Cd2Zn4SSe5 (space group Cm); PET-MAD-S 1.6 (machine-learned potential); ΔH_f: -0.84 eV atom⁻¹
tetragonal CoCuIn (space group I4mm); HISS; calculated energy band gap: 0.00 eV